Crystal; Symmetry; System; Theory; Result
zinc-blende gallium arsenide; -; complex of a copper substitutional on gallium and a silicon substitutional on gallium, charge state -1; r²SCAN; "atoms-in-molecules (AIM) charge of one arsenic atom 4.2 Å from the defect's center -0.76 e; Ga Bader charge averaged over 2 atoms located 4.5 Å from the center of the defect 0.66 e; Ga Bader charge averaged over 4 atoms located 5.3 Å from the center of the defect 0.66 e; atoms-in-molecules (AIM) charge of one gallium atom 5.9 Å from the defect's center 0.66 e"
zinc-blende AlAs; F-43m; Te on As's site next to interstitial H, charge 0; r²SCAN; atoms-in-molecules (AIM) charge of one arsenic atom 6.1 Å from the defect's center -1.99 e